| crystal | symmetry | method | mean electron mass [m_e] |
|---|---|---|---|
| Sr2MgBi2 | Cmc21 | DFT (LDA) | 0.05 |
| lithium yttrium lutetium sulfide (Li2YLuS4) | I-4m2 | DFT-PBEsol | 0.35 |